Relaxed structures from a DFT study of Co on Al's site in Al7BN8 (Cm)

They can include metastable forms and reference structures, such as a clean host or a free molecule. Learned potentials proposed many of the starting structures, and made any amorphous part.

A periodic cell (Al41B6CoN48, atomic moments summing to 3.6 μB), relaxed in r2SCAN with forces of up to 0.18 eV/Å left:
96
Lattice="9.7657 0 0.0055 4.8829 -9.1373 0.0027 -0.0177 0 -10.5579" pbc="T T T"
N 3.165 -0.031 -10.554
Al 5.001 -6.08 -10.543
N 12.89 -6.089 -10.533
N 8.016 -3.042 -10.538
Al 9.891 -3.046 -10.533
Al 5.031 -0.002 -10.538
N 5.437 -7.63 -9.63
Co 7.383 -7.624 -9.625
N 10.373 -7.587 -9.628
Al 12.259 -7.581 -9.64
Al 2.483 -4.603 -9.647
N 10.366 -4.598 -9.633
N 5.489 -4.54 -9.635
Al 7.368 -4.528 -9.65
N 5.497 -1.552 -9.632
Al 7.375 -1.557 -9.644
Al 2.488 -1.49 -9.637
N 10.374 -1.495 -9.631
Al 4.949 -4.584 -7.857
Al 9.834 -4.562 -7.854
Al 4.951 -1.519 -7.856
Al 9.835 -1.538 -7.851
Al 4.947 -7.607 -7.844
Al 9.843 -7.637 -7.849
N 12.796 -7.496 -7.792
N 3.03 -4.704 -7.801
N 7.918 -4.462 -7.808
N 7.917 -1.659 -7.798
N 3.035 -1.406 -7.796
N 7.921 -7.782 -7.73
N 5.54 -6.094 -6.993
Al 7.378 -6.096 -6.973
N 10.582 -6.095 -7.013
B 12.217 -6.095 -6.993
Al 2.498 -3.053 -6.983
N 5.706 -3.051 -7.016
N 10.423 -3.051 -6.992
B 7.335 -3.047 -6.996
N 0.819 -0.006 -7.012
B 2.454 -0.008 -6.986
N 5.543 -0.011 -6.989
Al 7.383 -0.009 -6.978
N 12.745 -6.097 -5.395
N 7.863 -3.05 -5.403
N 2.98 -0.011 -5.384
Al 4.879 -6.095 -5.276
N 8.02 -6.095 -5.25
Al 9.896 -6.097 -5.254
N 3.136 -3.051 -5.257
Al 9.763 -3.05 -5.276
Al 5.012 -3.05 -5.258
Al 0.13 -0.005 -5.255
Al 4.879 -0.007 -5.273
N 8.02 -0.006 -5.253
Al 12.261 -7.652 -4.365
N 5.496 -7.592 -4.355
Al 7.378 -7.588 -4.365
N 10.381 -7.644 -4.355
N 5.496 -4.596 -4.358
Al 7.376 -4.601 -4.371
Al 2.496 -4.541 -4.37
N 10.381 -4.548 -4.357
Al 2.494 -1.564 -4.364
N 10.378 -1.554 -4.352
N 5.499 -1.504 -4.354
Al 7.379 -1.496 -4.365
Al 4.958 -7.626 -2.577
Al 9.841 -7.606 -2.579
Al 4.959 -4.556 -2.58
Al 9.843 -4.58 -2.578
Al 4.957 -1.535 -2.576
Al 9.844 -1.512 -2.574
N 12.807 -7.744 -2.52
N 7.924 -7.487 -2.524
N 7.926 -4.685 -2.535
N 3.043 -4.448 -2.526
N 3.039 -1.655 -2.52
N 7.927 -1.398 -2.521
N 5.551 -9.136 -1.712
Al 7.39 -9.132 -1.704
N 5.709 -6.09 -1.742
B 7.342 -6.085 -1.73
N 10.431 -6.094 -1.718
Al 12.272 -6.094 -1.701
B 2.458 -3.046 -1.72
N 5.546 -3.046 -1.713
Al 7.387 -3.045 -1.704
N 10.594 -3.045 -1.733
N 5.718 0 -1.743
B 7.346 -0.001 -1.727
N 7.871 -6.052 -0.181
N 2.986 -3.049 -0.121
N 7.869 -0.002 -0.118
Al 9.774 -6.097 -0.002
Al 4.886 -3.042 0.003
Al 0.005 -0.003 -0.002

A periodic cell (Al41B6CoN48, charge +2), relaxed in r2SCAN with forces of up to 0.13 eV/Å left:
96
Lattice="9.7657 0 0.0055 4.8829 -9.1373 0.0027 -0.0177 0 -10.5579" pbc="T T T"
N 7.992 -9.065 -10.477
Al 9.941 -9.114 -10.535
N 12.937 -6.087 -10.531
N 8.012 -3.041 -10.539
Al 9.89 -3.047 -10.531
N 10.456 -7.581 -9.675
Al 12.311 -7.587 -9.654
Co 7.418 -7.523 -9.716
N 5.588 -7.625 -9.64
Al 2.495 -4.604 -9.637
N 10.369 -4.598 -9.628
N 5.502 -4.53 -9.632
Al 7.367 -4.487 -9.613
Al 2.457 -1.484 -9.584
N 5.456 -1.531 -9.627
Al 7.36 -1.548 -9.646
N 10.362 -1.495 -9.61
N 8.03 -7.336 -8.126
Al 9.929 -7.562 -7.922
Al 4.945 -4.577 -7.857
Al 9.829 -4.554 -7.85
Al 9.782 -1.577 -7.85
Al 5.016 -7.633 -7.814
N 12.861 -7.524 -7.815
N 3.039 -4.716 -7.793
N 7.911 -4.35 -7.79
N 7.884 -1.636 -7.796
Al 4.949 -1.505 -7.837
N 3 -1.425 -7.722
N 10.387 -9.093 -7.018
Al 12.249 -9.129 -6.983
N 5.546 -6.092 -6.994
N 10.621 -6.075 -7.017
B 12.243 -6.069 -6.978
Al 7.362 -5.955 -7.009
N 10.415 -3.057 -6.976
N 5.683 -3.038 -7.01
B 7.325 -3.018 -6.999
N 0.844 -0.078 -6.971
Al 2.482 -3.124 -6.942
B 2.31 -0.424 -6.765
N 12.745 -6.102 -5.395
N 7.853 -3.047 -5.392
N 2.951 -0.076 -5.411
Al 4.874 -6.099 -5.274
N 8.021 -6.118 -5.307
Al 9.902 -6.103 -5.268
Al 9.748 -3.06 -5.258
Al 4.876 -0.014 -5.291
N 7.992 -0.013 -5.257
N 3.127 -3.07 -5.227
Al 5.007 -3.057 -5.247
Al 0.085 -0.023 -5.214
N 10.358 -7.654 -4.369
Al 12.243 -7.658 -4.368
N 5.489 -7.605 -4.366
Al 7.358 -7.599 -4.408
N 5.502 -4.607 -4.361
Al 7.381 -4.613 -4.382
N 10.371 -4.561 -4.352
N 5.477 -1.501 -4.357
Al 7.358 -1.502 -4.362
Al 2.486 -4.559 -4.345
Al 2.482 -1.613 -4.299
N 10.373 -1.565 -4.331
Al 4.943 -7.631 -2.589
Al 9.845 -7.603 -2.591
N 7.916 -7.487 -2.554
Al 9.848 -4.585 -2.575
Al 4.954 -4.549 -2.587
Al 4.968 -1.534 -2.571
Al 9.827 -1.52 -2.561
N 12.799 -7.749 -2.525
N 7.922 -4.716 -2.527
N 3.039 -4.438 -2.503
N 3.046 -1.637 -2.469
N 7.915 -1.397 -2.518
N 5.716 -6.096 -1.764
B 7.319 -6.103 -1.826
N 5.546 -9.135 -1.715
Al 7.372 -9.109 -1.72
N 10.59 -9.133 -1.737
N 10.438 -6.096 -1.719
Al 12.283 -6.098 -1.699
Al 7.381 -3.051 -1.706
B 2.45 -3.045 -1.694
N 5.544 -3.049 -1.709
N 10.592 -3.047 -1.723
B 7.353 -0.002 -1.734
N 7.879 -6.079 -0.178
N 2.978 -3.019 -0.089
N 7.896 -0.003 -0.122
Al 9.832 -6.095 0
Al 5.052 -6.048 -0.008
Al 4.879 -3.034 0.002
Al 0.019 -0.029 -0.013

A periodic cell (Al41B6CoN48, charge +2, atomic moments summing to 1.8 μB), relaxed in r2SCAN with forces of up to 0.13 eV/Å left:
96
Lattice="9.7657 0 0.0055 4.8829 -9.1373 0.0027 -0.0177 0 -10.5579" pbc="T T T"
N 7.977 -9.116 -10.547
Al 9.925 -9.128 -10.547
N 12.939 -6.102 -10.53
Al 9.886 -3.053 -10.533
N 8.009 -3.04 -10.532
Co 7.447 -7.602 -9.681
N 10.431 -7.591 -9.673
Al 12.298 -7.595 -9.656
N 5.588 -7.643 -9.643
Al 2.497 -4.616 -9.641
N 10.369 -4.604 -9.629
N 5.503 -4.539 -9.631
Al 7.37 -4.5 -9.614
Al 2.456 -1.503 -9.609
N 5.449 -1.536 -9.628
Al 7.355 -1.548 -9.645
N 10.361 -1.501 -9.614
N 8.064 -7.176 -8.115
Al 9.938 -7.54 -7.906
Al 4.948 -4.573 -7.859
Al 9.833 -4.546 -7.851
Al 9.78 -1.571 -7.855
Al 5.022 -7.622 -7.817
N 12.861 -7.516 -7.816
N 3.045 -4.712 -7.797
N 7.918 -4.322 -7.788
N 7.88 -1.623 -7.794
Al 4.947 -1.499 -7.839
N 2.997 -1.415 -7.734
N 10.378 -9.085 -7.019
Al 12.245 -9.119 -6.983
N 5.552 -6.084 -6.987
N 10.633 -6.061 -7.008
B 12.249 -6.061 -6.975
Al 7.365 -5.894 -6.965
N 5.685 -3.029 -7.011
B 7.325 -3.003 -6.996
N 10.417 -3.047 -6.979
N 0.849 -0.07 -6.975
Al 2.483 -3.122 -6.949
B 2.305 -0.435 -6.76
N 12.749 -6.1 -5.394
N 7.851 -3.043 -5.387
N 2.949 -0.072 -5.417
Al 4.876 -6.095 -5.268
N 8.023 -6.101 -5.277
Al 9.904 -6.096 -5.259
Al 9.747 -3.056 -5.261
Al 4.875 -0.011 -5.288
N 7.99 -0.006 -5.26
N 3.129 -3.072 -5.237
Al 5.009 -3.055 -5.248
Al 0.082 -0.019 -5.215
N 10.357 -7.652 -4.368
Al 12.242 -7.654 -4.366
N 5.49 -7.604 -4.368
Al 7.359 -7.592 -4.401
N 5.503 -4.602 -4.355
Al 7.381 -4.606 -4.357
N 5.479 -1.499 -4.361
Al 7.359 -1.497 -4.361
Al 2.488 -4.558 -4.347
N 10.373 -4.553 -4.35
Al 2.482 -1.62 -4.308
N 10.373 -1.563 -4.338
Al 4.943 -7.635 -2.591
Al 9.84 -7.608 -2.589
Al 4.953 -4.557 -2.583
Al 9.849 -4.589 -2.572
Al 4.964 -1.542 -2.576
Al 9.825 -1.527 -2.568
N 12.798 -7.753 -2.524
N 7.914 -7.497 -2.55
N 7.925 -4.719 -2.507
N 3.039 -4.448 -2.506
N 3.044 -1.661 -2.494
N 7.914 -1.402 -2.519
N 5.715 -6.105 -1.761
B 7.321 -6.12 -1.802
N 10.437 -6.102 -1.718
Al 12.281 -6.105 -1.698
B 2.45 -3.055 -1.706
N 5.544 -3.054 -1.709
Al 7.38 -3.053 -1.698
N 10.591 -3.051 -1.725
N 0.659 -0.006 -1.729
Al 2.485 0 -1.749
N 5.706 -0.003 -1.744
B 7.351 -0.007 -1.736
N 7.877 -6.068 -0.167
N 2.98 -3.038 -0.095
N 7.892 -0.006 -0.123
Al 5.062 -6.062 -0.006
Al 9.817 -6.097 -0.003
Al 4.88 -3.045 0.002
Al 0.019 -0.036 -0.024

A periodic cell (Al41B6CoN48, charge +2, atomic moments summing to 3.5 μB), relaxed in r2SCAN with forces of up to 0.18 eV/Å left:
96
Lattice="9.7657 0 0.0055 4.8829 -9.1373 0.0027 -0.0177 0 -10.5579" pbc="T T T"
N 8.031 -9.115 -10.525
Al 9.941 -9.125 -10.531
Al 9.835 -6.096 -10.501
N 12.947 -6.087 -10.545
N 8.016 -3.055 -10.538
Al 9.898 -3.053 -10.526
N 7.926 -6.075 -10.416
N 10.473 -7.597 -9.653
Al 12.332 -7.59 -9.652
N 5.506 -7.639 -9.636
Co 7.425 -7.573 -9.623
Al 2.518 -4.606 -9.641
N 10.403 -4.584 -9.611
N 5.506 -4.535 -9.636
Al 7.371 -4.465 -9.554
Al 2.472 -1.49 -9.618
N 5.471 -1.546 -9.627
Al 7.364 -1.549 -9.649
N 10.371 -1.496 -9.621
N 8.071 -7.367 -8.015
Al 9.964 -7.565 -7.894
Al 4.951 -4.578 -7.857
Al 9.794 -1.573 -7.859
Al 4.993 -7.625 -7.825
N 12.843 -7.508 -7.792
N 3.052 -4.716 -7.793
Al 9.847 -4.548 -7.841
N 7.926 -4.335 -7.756
N 7.895 -1.632 -7.799
Al 4.953 -1.504 -7.844
N 3.003 -1.425 -7.74
N 10.398 -9.107 -7.005
Al 12.254 -9.132 -6.978
N 5.557 -6.093 -6.998
N 10.631 -6.066 -7.003
B 12.246 -6.078 -6.977
Al 7.378 -5.951 -6.997
Al 2.488 -3.122 -6.953
N 5.69 -3.035 -7.01
B 7.333 -3.011 -6.986
N 10.423 -3.047 -6.972
N 0.842 -0.073 -6.981
B 2.312 -0.421 -6.785
N 12.745 -6.103 -5.388
N 7.855 -3.031 -5.389
N 2.952 -0.08 -5.424
Al 4.87 -6.1 -5.283
N 8.017 -6.109 -5.293
Al 9.899 -6.1 -5.263
Al 5 -3.052 -5.255
Al 9.752 -3.053 -5.259
Al 4.877 -0.017 -5.288
N 7.988 -0.012 -5.25
N 3.123 -3.071 -5.234
Al 0.078 -0.029 -5.227
Al 7.347 -7.613 -4.455
N 10.349 -7.652 -4.362
Al 12.236 -7.655 -4.368
N 5.482 -7.61 -4.378
Al 2.478 -4.56 -4.355
N 5.493 -4.604 -4.369
Al 7.367 -4.595 -4.419
N 5.474 -1.503 -4.355
Al 7.354 -1.498 -4.353
N 10.362 -4.559 -4.346
Al 2.476 -1.616 -4.308
N 10.369 -1.561 -4.332
Al 4.922 -7.656 -2.606
Al 9.84 -7.6 -2.582
N 7.891 -7.467 -2.586
N 7.894 -4.75 -2.553
Al 9.842 -4.596 -2.571
Al 4.927 -4.537 -2.603
Al 4.955 -1.536 -2.571
Al 9.825 -1.526 -2.561
N 12.786 -7.752 -2.524
N 3.023 -4.446 -2.513
N 3.036 -1.643 -2.49
N 7.911 -1.413 -2.515
B 7.234 -6.111 -2.126
N 5.729 -6.102 -1.811
Al 7.369 -9.12 -1.713
N 10.581 -9.136 -1.74
N 10.411 -6.099 -1.69
Al 12.266 -6.101 -1.693
B 2.446 -3.051 -1.702
N 5.537 -3.056 -1.714
Al 7.37 -3.065 -1.699
N 10.58 -3.056 -1.725
N 0.658 0 -1.72
B 7.339 -0.01 -1.729
N 2.983 -3.032 -0.106
N 7.887 -0.014 -0.131
Al 5.076 -6.065 -0.012
Al 4.881 -3.04 0.002
Al 9.774 -0.024 -0.006

A periodic cell (Al41B6CoN48, charge +4, atomic moments summing to 1.9 μB), relaxed in r2SCAN with forces of up to 0.60 eV/Å left:
96
Lattice="9.7657 0 0.0055 4.8829 -9.1373 0.0027 -0.0177 0 -10.5579" pbc="T T T"
Al 9.956 -6.116 -10.465
N 8.002 -3.094 -10.537
Al 9.887 -3.078 -10.535
N 3.072 0 -10.532
Al 5.084 -0.001 -10.546
Co 7.271 -7.757 -9.666
N 5.489 -7.698 -9.677
N 10.523 -7.64 -9.667
Al 12.363 -7.623 -9.673
Al 7.35 -1.559 -9.654
N 8.176 -6.188 -9.589
Al 2.532 -4.612 -9.632
N 5.514 -4.564 -9.642
N 10.419 -4.582 -9.596
Al 2.436 -1.551 -9.603
N 5.441 -1.558 -9.634
N 10.344 -1.52 -9.624
Al 7.341 -4.393 -9.455
N 8.246 -6.844 -8.388
Al 10.076 -7.531 -7.914
Al 4.94 -4.572 -7.853
Al 9.772 -1.57 -7.86
Al 4.972 -7.643 -7.8
N 12.842 -7.512 -7.812
N 3.056 -4.708 -7.793
Al 9.858 -4.511 -7.822
N 7.874 -1.607 -7.804
Al 4.94 -1.497 -7.842
N 7.929 -4.247 -7.7
N 2.992 -1.413 -7.747
N 10.368 -9.08 -7.02
Al 12.24 -9.129 -6.975
N 5.568 -6.106 -7.022
N 10.642 -6.037 -7
B 12.255 -6.045 -6.969
Al 7.359 -5.847 -6.97
N 5.679 -3.024 -7.013
B 7.328 -2.966 -6.958
N 10.428 -3.02 -6.962
N 0.848 -0.065 -6.993
Al 2.489 -3.117 -6.943
B 2.294 -0.454 -6.771
N 12.743 -6.098 -5.404
N 7.845 -3.009 -5.376
N 2.942 -0.082 -5.44
Al 4.864 -6.098 -5.289
N 8.015 -6.114 -5.313
Al 9.897 -6.095 -5.264
Al 4.99 -3.048 -5.257
Al 9.743 -3.045 -5.254
Al 4.867 -0.013 -5.29
N 7.977 -0.007 -5.257
N 3.117 -3.071 -5.23
Al 0.066 -0.03 -5.227
Al 7.335 -7.621 -4.484
Al 12.225 -7.651 -4.38
N 5.474 -7.607 -4.39
N 10.339 -7.646 -4.369
Al 2.468 -4.56 -4.361
N 5.496 -4.606 -4.382
Al 7.369 -4.58 -4.429
N 5.461 -1.498 -4.363
N 10.351 -4.558 -4.347
Al 2.468 -1.62 -4.31
N 10.366 -1.557 -4.338
Al 7.338 -1.486 -4.349
Al 4.901 -7.669 -2.625
Al 9.829 -7.605 -2.596
N 7.875 -7.464 -2.593
N 7.881 -4.773 -2.561
Al 9.831 -4.604 -2.576
Al 4.912 -4.536 -2.623
Al 4.943 -1.547 -2.584
Al 9.805 -1.546 -2.581
N 12.766 -7.761 -2.53
N 3.008 -4.456 -2.515
N 3.026 -1.657 -2.487
N 7.89 -1.42 -2.512
B 7.202 -6.114 -2.244
Al 7.335 -9.135 -1.767
N 5.747 -6.112 -1.818
N 5.668 -0.006 -1.755
N 10.38 -6.108 -1.672
Al 12.252 -6.111 -1.712
B 2.429 -3.065 -1.708
N 5.524 -3.068 -1.725
Al 7.352 -3.079 -1.704
N 10.564 -3.068 -1.73
N 0.635 -0.013 -1.744
B 7.331 -0.027 -1.745
Al 5.059 -6.059 -0.05
N 2.979 -3.05 -0.109
Al 9.733 -0.103 -0.055
N 7.87 -0.043 -0.15
N 12.967 -6.103 0.002
Al 4.872 -3.053 -0.016

A periodic cell (Al41B6CoN48, charge -2, atomic moments summing to 2 μB), relaxed in r2SCAN with forces of up to 0.31 eV/Å left:
96
Lattice="9.7657 0 0.0055 4.8829 -9.1373 0.0027 -0.0177 0 -10.5579" pbc="T T T"
Al 4.888 -9.13 -10.548
Al 5.027 -6.113 -10.534
N 12.886 -6.08 -10.544
N 8.003 -3.057 -10.523
Al 9.875 -3.059 -10.525
Al 4.868 -3.048 -10.55
Al 4.988 0 -10.531
Al 2.477 -4.608 -9.653
N 5.355 -7.644 -9.636
N 10.4 -7.599 -9.63
Al 12.295 -7.587 -9.644
Al 7.373 -4.62 -9.642
N 10.361 -4.609 -9.631
N 5.479 -4.543 -9.64
N 5.501 -1.555 -9.632
Al 7.376 -1.565 -9.647
Al 2.494 -1.453 -9.648
N 10.374 -1.511 -9.635
Co 7.499 -7.417 -9.468
Al 9.819 -7.65 -7.851
Al 4.976 -7.609 -7.874
Al 4.953 -4.592 -7.866
Al 9.822 -4.559 -7.856
Al 4.952 -1.521 -7.86
Al 9.845 -1.529 -7.857
N 12.794 -7.486 -7.772
N 3.029 -4.709 -7.801
N 7.916 -4.388 -7.771
N 7.928 -1.634 -7.803
N 3.044 -1.437 -7.796
N 7.965 -7.842 -7.573
Al 7.383 -6.124 -7.068
N 5.532 -6.092 -6.989
N 10.578 -6.096 -7.016
B 12.213 -6.107 -7.005
Al 2.498 -3.06 -6.989
B 7.349 -3.054 -7.011
N 5.699 -3.05 -7.015
N 10.423 -3.049 -6.988
N 0.822 -0.013 -6.998
B 2.471 -0.001 -6.955
N 5.558 -0.025 -6.982
Al 7.391 0 -6.977
N 12.746 -6.1 -5.389
N 7.862 -3.033 -5.401
Al 4.881 -6.098 -5.284
N 8.002 -6.082 -5.284
Al 9.873 -6.099 -5.268
N 3.128 -3.058 -5.255
Al 9.758 -3.052 -5.275
Al 5.005 -3.048 -5.263
Al 0.131 -0.008 -5.255
N 2.981 -0.043 -5.338
Al 4.874 -0.011 -5.275
N 8.019 -0.006 -5.242
N 5.494 -7.593 -4.36
Al 7.38 -7.583 -4.386
N 10.379 -7.643 -4.363
Al 12.259 -7.649 -4.361
Al 2.495 -4.551 -4.37
N 5.488 -4.593 -4.365
Al 7.37 -4.595 -4.404
N 10.383 -4.553 -4.364
Al 7.378 -1.497 -4.357
Al 2.488 -1.577 -4.343
N 10.371 -1.561 -4.346
N 5.497 -1.508 -4.348
Al 4.964 -7.624 -2.575
Al 9.833 -7.608 -2.582
N 7.926 -7.496 -2.56
Al 4.954 -4.559 -2.582
N 7.924 -4.647 -2.592
Al 9.832 -4.585 -2.583
Al 4.947 -1.534 -2.566
Al 9.841 -1.516 -2.565
N 12.81 -7.746 -2.524
N 3.04 -4.45 -2.532
N 3.031 -1.665 -2.516
N 7.925 -1.402 -2.517
N 5.701 -6.084 -1.761
Al 7.393 -9.11 -1.67
B 7.351 -6.06 -1.745
N 10.437 -6.098 -1.729
Al 12.272 -6.097 -1.7
Al 7.388 -3.057 -1.693
N 10.587 -3.053 -1.73
B 2.459 -3.038 -1.708
N 5.543 -3.049 -1.714
N 0.665 -0.003 -1.725
N 5.715 -0.001 -1.742
B 7.342 -0.012 -1.713
N 7.898 -5.949 -0.313
N 2.984 -3.054 -0.121
N 7.872 -0.019 -0.135
Al 9.73 -6.114 -0.004
N 3.177 -0.033 -0.003

A periodic cell (Al41B6CoN48, charge -4), relaxed in r2SCAN with forces of up to 0.43 eV/Å left:
96
Lattice="9.7657 0 0.0055 4.8829 -9.1373 0.0027 -0.0177 0 -10.5579" pbc="T T T"
N 8.061 -9.122 -10.537
Al 9.899 -9.114 -10.513
Al 5.078 -6.114 -10.527
Al 4.863 -3.054 -10.545
N 7.992 -3.101 -10.505
Al 9.864 -3.083 -10.516
Al 9.659 -6.194 -10.426
N 10.614 -7.661 -9.654
Al 2.481 -4.607 -9.651
Al 7.363 -1.59 -9.653
N 5.132 -7.684 -9.634
Al 12.5 -7.599 -9.644
Al 7.393 -4.731 -9.571
N 10.385 -4.602 -9.636
N 5.477 -4.533 -9.634
N 5.49 -1.563 -9.634
N 10.379 -1.526 -9.636
Al 2.503 -1.415 -9.643
Co 7.705 -7.119 -9.35
Al 9.723 -7.577 -7.984
Al 4.962 -4.579 -7.863
Al 9.76 -4.611 -7.885
Al 4.934 -1.493 -7.861
Al 9.821 -1.545 -7.861
Al 5.012 -7.606 -7.849
N 3.038 -4.702 -7.796
N 7.909 -1.576 -7.807
N 3.029 -1.468 -7.795
N 12.825 -7.454 -7.708
N 7.885 -4.258 -7.713
N 7.898 -7.923 -7.544
Al 7.405 -6.118 -7.213
N 10.4 -9.109 -7.01
Al 12.234 -9.088 -6.981
N 5.538 -6.073 -6.98
N 10.591 -6.098 -7.009
B 12.21 -6.125 -7.005
Al 2.474 -3.08 -6.994
N 10.398 -3.075 -6.996
N 5.67 -3.013 -7.002
B 7.333 -3.002 -6.993
N 0.788 -0.045 -6.988
B 2.443 -0.033 -6.955
N 12.744 -6.091 -5.356
N 7.847 -3.002 -5.381
Al 9.736 -9.129 -5.299
Al 4.876 -6.093 -5.289
N 7.989 -6.079 -5.335
Al 9.857 -6.103 -5.29
Al 9.741 -3.061 -5.281
Al 4.979 -3.037 -5.262
N 2.965 -0.063 -5.322
Al 0.099 -0.018 -5.256
N 3.101 -3.062 -5.247
N 7.986 -0.001 -5.235
N 5.481 -7.601 -4.373
Al 7.372 -7.582 -4.429
N 10.366 -7.638 -4.359
Al 12.244 -7.639 -4.351
Al 2.472 -4.555 -4.358
N 5.475 -4.583 -4.369
Al 7.362 -4.594 -4.442
N 10.362 -4.56 -4.353
Al 2.473 -1.577 -4.33
N 10.356 -1.569 -4.343
N 5.471 -1.495 -4.35
Al 7.352 -1.493 -4.349
Al 4.949 -7.634 -2.585
Al 9.822 -7.607 -2.571
N 7.916 -7.508 -2.603
N 7.907 -4.652 -2.631
Al 4.935 -4.568 -2.585
Al 9.81 -4.613 -2.56
Al 4.933 -1.538 -2.562
Al 9.828 -1.531 -2.564
N 12.8 -7.747 -2.522
N 3.021 -4.449 -2.529
N 3.02 -1.667 -2.505
N 7.912 -1.43 -2.523
N 5.678 -6.097 -1.788
B 7.337 -6.067 -1.784
N 5.708 -0.017 -1.752
Al 7.404 -9.086 -1.65
N 10.408 -6.114 -1.682
Al 12.244 -6.102 -1.675
N 5.534 -3.059 -1.717
Al 7.384 -3.092 -1.68
N 10.573 -3.061 -1.728
B 2.451 -3.038 -1.693
N 0.672 -0.013 -1.739
B 7.337 -0.046 -1.696
N 7.861 -5.952 -0.397
N 7.89 -0.092 -0.189
N 2.983 -3.035 -0.124
N 12.942 -6.036 -0.008
Al 9.78 -0.04 -0.009

A periodic cell (Al41B6CoN48, charge -4, atomic moments summing to 1.8 μB), relaxed in r2SCAN with forces of up to 0.16 eV/Å left:
96
Lattice="9.7657 0 0.0055 4.8829 -9.1373 0.0027 -0.0177 0 -10.5579" pbc="T T T"
Al 0.014 -0.001 -10.553
Al 9.877 -9.127 -10.514
Al 5.054 -6.109 -10.531
Al 9.654 -6.128 -10.467
N 12.906 -6.071 -10.542
N 7.999 -3.075 -10.513
Al 9.871 -3.07 -10.512
Al 4.87 -3.045 -10.54
N 5.331 -7.652 -9.644
N 10.463 -7.623 -9.634
Al 12.348 -7.588 -9.627
Al 7.398 -4.7 -9.595
Al 2.493 -4.605 -9.639
N 10.398 -4.591 -9.636
N 5.484 -4.535 -9.646
N 5.501 -1.553 -9.627
Al 7.374 -1.573 -9.641
N 10.372 -1.514 -9.633
Al 2.492 -1.431 -9.641
Co 7.518 -7.304 -9.463
Al 5.038 -7.616 -7.868
Al 9.706 -7.54 -7.897
Al 9.704 -4.693 -7.89
Al 4.999 -4.585 -7.859
Al 9.823 -1.571 -7.854
Al 4.926 -1.481 -7.855
N 3.074 -4.717 -7.796
N 7.913 -1.565 -7.806
N 3.022 -1.49 -7.791
N 12.841 -7.472 -7.748
N 7.83 -4.22 -7.731
N 7.901 -7.982 -7.549
Al 7.473 -6.14 -7.237
N 10.412 -9.106 -6.994
Al 12.245 -9.089 -6.976
N 5.58 -6.091 -6.991
N 10.685 -6.108 -6.976
B 12.249 -6.122 -7
Al 2.47 -3.11 -6.995
N 10.39 -3.116 -7.01
N 5.659 -2.997 -6.999
B 7.312 -2.985 -7.008
N 0.794 -0.065 -6.984
B 2.448 -0.066 -6.951
N 7.854 -2.996 -5.384
Al 9.748 -9.135 -5.285
Al 4.918 -6.099 -5.295
N 8.019 -6.082 -5.332
Al 9.889 -6.102 -5.284
N 12.795 -6.101 -5.341
Al 9.75 -3.072 -5.292
Al 4.985 -3.032 -5.261
N 2.975 -0.082 -5.305
Al 0.115 -0.022 -5.254
N 12.886 -9.135 -5.23
N 3.108 -3.07 -5.249
Al 7.377 -4.59 -4.456
N 5.509 -7.607 -4.372
Al 7.396 -7.586 -4.429
N 10.385 -7.641 -4.35
Al 2.497 -4.563 -4.356
N 5.494 -4.579 -4.375
N 10.386 -4.56 -4.352
Al 12.265 -7.639 -4.347
Al 2.476 -1.594 -4.327
N 10.358 -1.577 -4.342
N 5.485 -1.496 -4.339
Al 7.366 -1.488 -4.345
Al 4.971 -7.624 -2.588
Al 9.834 -7.598 -2.567
N 7.93 -7.503 -2.599
Al 4.955 -4.554 -2.592
N 7.92 -4.627 -2.647
Al 9.825 -4.6 -2.571
Al 4.941 -1.528 -2.557
Al 9.838 -1.526 -2.56
N 12.82 -7.738 -2.515
N 3.042 -4.45 -2.521
N 3.026 -1.672 -2.509
N 7.924 -1.407 -2.509
N 5.688 -6.08 -1.786
B 7.351 -6.036 -1.784
Al 7.402 -9.094 -1.667
N 10.426 -6.1 -1.694
Al 12.26 -6.095 -1.679
Al 7.394 -3.074 -1.687
N 10.583 -3.057 -1.722
B 2.462 -3.038 -1.69
N 5.545 -3.046 -1.712
N 0.67 -0.005 -1.733
N 5.721 -0.003 -1.735
B 7.347 -0.019 -1.692
N 7.886 -5.92 -0.418
N 2.988 -3.046 -0.118
N 7.883 -0.035 -0.148
N 3.193 -0.043 -0.015
